{"compound": "a-InGaZnO₄ (low density, 4.75 g/cc)", "system": "Zn atom (bonded to 4 O; 3.70 Å from the defect) at an O vacancy (charge +2; the missing O was bonded to 2 In and 2 Zn; nearest metals Zn at 1.9 Å, Zn at 2.3 Å, In at 2.3 Å, In at 3.0 Å and Zn at 3.3 Å)", "method": "r2SCAN meta-GGA", "remark": "such values missed their lab check; a learned potential made the glass; the structure isn't a minimum in HSE06; includes a lasting rearrangement of the glass", "electric quadrupole interaction constant C_Q(⁶⁷Zn) [MHz]": 24.5, "electric-field-gradient (EFG) asymmetry η": 0.22}
{"compound": "ZB InP", "system": "Si replacing P, spin state with total moment 1 μB for defect charge 0 and 0 μB for defect charge -1", "method": "r²SCAN + one-dimensional multiphonon theory with HSE06 coupling", "remark": "depends on the cell's size; from an extrapolated curve; near or past the s-wave limit, so it only shows fast capture; such values missed their lab check badly, and real capture can be far faster", "hole capture cross section by direct multiphonon emission at 300 K for the defect in charge state -1 [cm²]": 3.1e-13}
{"compound": "wurtzite AlN with Y on 16.7% of the cation sites", "system": "(0001) film at +2% biaxial strain, one quasi-random Al40Y8N48 cell", "method": "DFT (PBEsol)", "remark": "the same calculation in r2SCAN+rVV10 missed its lab check", "kt2 (electromechanical coupling) [%]": 16.9}
{"compound": "the gas-phase dissociative electron attachment e⁻ + In(dmae) → In + dmae⁻", "system": "dmae: 2-dimethylaminoethoxo", "method": "ωB97M-V//ωB97X-D3(BJ)", "remark": "not checked against measurements", "thermochemical threshold at 0 K [eV]": 2.06}
{"compound": "amorphous SiOCN with 11% H (modelled as Si40O40N18C10H14)", "system": "reaction Si-O + H2O → Si-OH + H-O of one molecule with one Si-O bond, at one 1.65 Å bond picked for a low transition state, with the attacked Si bonded to 2 O and 2 N, and the leaving O to 2 Si at an angle of 134° to the bond", "method": "transition-state theory on r²SCAN+rVV10", "remark": "not checked against measurements; the glass is a bond-switching model; may be several orders of magnitude too high; no tunnelling or back reaction", "log10 of the reaction rate constant k in s⁻¹ at 25 °C, starting from the molecular precursor state beside the bond": -2.1, "log10 of the reaction rate per bond in s⁻¹ at 25 °C, in equilibrium with the gas at 1 bar": -2.1}
{"compound": "Rh(111) with adsorbed NHNH", "method": "rev-vdW-DF2", "remark": "this method missed its lab check on binding energies", "ΔG_ads (harmonic approximation, 200 °C, 10 Pa) [eV]": -0.74, "ΔG_ads (harmonic approximation, 300 °C, 10 Pa) [eV]": -0.48, "ΔG_ads (harmonic approximation, 400 °C, 10 Pa) [eV]": -0.23}
{"compound": "perovskite (SrTiO₃)_8 containing 4 substitutional Ba at Sr positions", "system": "one quasi-random cell, (111) film at +2% biaxial strain, space group Cc, pseudocubic axes a ≤ b ≤ c", "method": "r²SCAN+rVV10", "remark": "not checked against measurements; for one orientation of the dopants", "length of lattice vector a [Å]": 3.989, "cell parameter along the b axis [Å]": 3.996, "lattice parameter c [Å]": 3.996, "Vf.u. [Å³]": 63.65, "average bond angle at the anions bridging octahedra [degrees]": 171.6, "largest absolute difference between a cell angle and 90° [degrees]": 1.1}
{"compound": "4H-SiC", "system": "carbon–silicon divacancy, 4H polytype, charge 0, spin 1, on the hexagonal site of Si and the quasi-cubic site of C, about Cs symmetry, nucleus: Si with 4 C at 1.83 to 1.90 Å, 1.83 Å from the atom with the most spin", "method": "r²SCAN on HSE06 geometries", "remark": "the ground state is unsure", "net unpaired spin inside the atomic Voronoi polyhedron [electrons]": 0.012}
{"compound": "reaction TiBr₄(g) + 2 SiH₄(g) → TiSi₂(s) + 2 H₂(g) + 4 HBr(g)", "method": "ωB97M-V with measured sublimation enthalpies and rev-vdW-DF2's formation energy of the solid", "remark": "this method missed its lab check", "change in enthalpy on reaction, ΔH, at 298 K [eV]": 1.61}
{"compound": "gaseous bis(dimethylamino)silane (SiH2(NMe2)2)", "system": "Si atom (bonded to 2 H and 2 N), isolated molecular species", "method": "r²SCAN+rVV10", "silicon–hydrogen bond length [Å]": 1.49, "silicon–nitrogen bond length [Å]": 1.71}
{"compound": "stepped Si(001)-(2×1) with rebonded SB steps, H-terminated except at the reaction site", "system": "reaction SiHCl3(g) → SiHCl2* + Cl* (dissociative adsorption) at two neighbouring rebonded atoms at a step's foot (bare Si and bare Si), lateral cell area of 4.73 nm²", "method": "rev-vdW-DF2//r²SCAN+rVV10", "remark": "not checked against measurements", "adsorption energy prior to reaction, negative for binding [eV]": -0.41, "reaction energy relative to the separated reactants [eV]": -2.52}
{"compound": "gas-phase ion-pair formation e⁻ + AgCl(PMe3) → Ag(PMe3)⁺ + Cl⁻ + e⁻", "method": "B2GP-PLYP-D3(BJ)//ωB97X-D3(BJ)", "remark": "not checked against measurements", "thermochemical threshold at 0 K [eV]": 6.12}
{"compound": "amorphous Ga₂O₃ (a-Ga₂O₃)", "system": "O atom (bonded to 3 Ga; 3.64 Å from the defect) at interstitial H (charge -1; as a hydroxyl; nearest metals Ga at 2.4 Å, Ga at 2.7 Å, Ga at 2.8 Å, Ga at 2.9 Å and Ga at 3.1 Å)", "method": "LAK on r²SCAN geometries", "remark": "such values missed their lab check; a learned potential made the glass; metals trap two of the electrons, and in HSE06 such forms are almost never as stable as charge +1", "nuclear quadrupole coupling constant C_Q of ¹⁷O [MHz]": 5.85}
{"compound": "cubic diamond (C)", "system": "lattice vacancy, spin state with total moment 3 μB for defect charge -1 and 2 μB for defect charge -2", "method": "r2SCAN meta-GGA", "remark": "from an extrapolated curve; such barriers missed their lab check, and real ones can be far lower", "ΔEb for electron capture, q = -1 (classical, from potential energy curves along the configuration coordinate) [eV]": 0.03}
{"compound": "gas-phase reaction [In(NMe2)]2 → 2 In(NMe2)", "method": "a collision-limit estimate on ωB97M(2)//PBE0-D3(BJ)", "remark": "not checked against measurements", "log10 of an upper bound on the high-pressure rate constant in s⁻¹ at 200 °C": 5.5, "log10 of an upper bound on the high-pressure rate constant in s⁻¹ at 300 °C": 7.7, "log10 of an upper bound on the high-pressure rate constant in s⁻¹ at 400 °C": 9.3}
{"compound": "isolated neutral Y–Rh atom pair", "system": "lowest electronic state found, relative to the separated-atom limit", "method": "scalar-relativistic Hartree-Fock", "remark": "not checked against measurements", "interatomic potential energy U(r) at r = 0.7 Å [eV]": 867.0, "interatomic potential energy U(r) at r = 0.8 Å [eV]": 524.4, "interatomic potential energy U(r) at r = 0.9 Å [eV]": 312.7, "interatomic potential energy U(r) at r = 1 Å [eV]": 187.5, "interatomic potential energy U(r) at r = 1.1 Å [eV]": 113.9, "interatomic potential energy U(r) at r = 1.2 Å [eV]": 69.54}